[r²SCAN+rVV10] YSe(100) (Fm-3m) on a Sr3V2O8(0001) (R-3m) substrate (remark: this method failed a lab check: work of separation): work of separation = 0.69 J/m²
[r²SCAN+rVV10] NiAl(110)/B-terminated YB2(0001) (aluminium diboride type) interface: work of separation = 4.40 J/m², work of adhesion (at most twice the metal's surface energy) = 4.00 J/m², contact angle = 0 degrees, spacing = 1.78 Å
[r²SCAN+rVV10] La2O2S(0001) (P-3m1) on an Y2SiO5(10-1) (C2/c) substrate: work of separation = 1.10 J/m², shortest distance across = 2.07 Å, interface dipole = -1.05 eV
[r²SCAN+rVV10] Ca(111)/WSi2(110) (molybdenum disilicide type) interface (remark: this method failed its lab check): work of separation = 2.17 J/m², work of adhesion (at most twice the metal's surface energy) = 1.12 J/m², contact angle = 0 degrees
[r²SCAN+rVV10] AlP(110) (F-43m) on an AlF3(10-14) (R-3c) substrate: work of separation = 1.03 J/m², shortest distance across = 1.80 Å, interface dipole = -1.40 eV
[r²SCAN+rVV10] Bi(0001)/Ta-terminated TaN(10−11) (tungsten carbide structure) interface: work of separation = 1.66 J/m², work of adhesion (at most twice the metal's surface energy) = 0.62 J/m², contact angle = 0 degrees, spacing = 2.72 Å
[r²SCAN+rVV10] Si(110) (Fd-3m) on a HfS2(0001) (P-3m1) substrate: work of separation = 0.36 J/m², shortest distance across = 2.22 Å, interface dipole = -0.47 eV
[r²SCAN+rVV10] Ti2AlN(10-10) (P6_3/mmc) on a SrNiF6(11-20) (R-3m) substrate (remark: this method failed a lab check: work of separation): work of separation = 3.76 J/m²